At the r²SCAN+rVV10 level, Fe on W's site in 2H-WSe2 (space group P63/mmc) shows a nearest-neighbor Fe-Se distance (charge state +1) of 2.40 Å, an off-center distance of the Fe dopant, charge state +1 of 0.12 Å, a nearest-neighbor Fe-Se distance (charge state -1) of 2.39 Å, an off-center distance of the Fe dopant, charge state -1 of 0.17 Å, a nearest-neighbor Fe-Se distance (charge state -2) of 2.40 Å and an off-center distance of the Fe dopant, charge state -2 of 0.06 Å.